DFT results

formula, symmetry, case, method, work function [eV]
RhIr3(100) slab, I4/mmm, d_slab = 7.6 Å, HISS, 5.83
NiLuLiGe(110) slab, F-43m, d_slab = 4.3 Å, HSE06, 3.19
Ti2TaGe, P4/mmm, "(110) surface, 11.7 Å film", HSE12+SOC, 4.62
InZn2AgSr(100) slab, Imm2, d_slab = 4.3 Å, HSE06, 3.38